Simulation summary

We ran HSE06 on σ-Ni2P2O7 (010) (4.9 Å thick) (remark: not the ground state) and found that its electron affinity is 4.1 eV.

We ran LDA on a nanosheet of Bi5SbSe2Te7 in Cm, #8 (1L nanosheet) and found that its electron affinity is 4.6 eV.

We ran LDA on a nanosheet of platinum palladium sulfide (Pt3PdS8) in R-3m, #166 (2-layer-thick film) and found that its electron affinity is 5.4 eV.

We ran PBEsol on a (001) slab of calcium manganese nitride (Ca2MnN3) in P-1, #2 (5.8 Å thick) and found that its electron affinity is 2.7 eV.